Computed values

## cubic zinc-blende Zn₀.₆₇Mg₀.₃₃O with In substituted on 12.5% of the cation sites and 6.25% of the cation sites left vacant for charge compensation, stress-free, one quasi-random Zn23Mg16In6O48 cell
r²SCAN+rVV10 results
effective coordination number of zinc: 3.9
average first-shell bond length of Zn: 1.967 Å
effective coordination number of magnesium: 4.0
average first-shell bond length of Mg: 1.962 Å
effective coordination number of indium: 4.3
average first-shell bond length of In: 2.092 Å